Simulation summary

[PBE] (11-20)-oriented InGaAlAs3 surface (P3m1), 4.2-Å-thick slab: mean NN distance = 2.469 angstrom, distance between the top and bottom atomic planes of the slab = 2.884 angstrom, shortest interatomic distance = 2.421 angstrom
[r2SCAN] (010)-oriented Ru3NiPt2Al6 surface (Cmmm), 12.8-Å-thick slab: mean NN distance = 2.532 angstrom, distance between the top and bottom atomic planes of the slab = 10.65 angstrom, shortest interatomic distance = 2.502 angstrom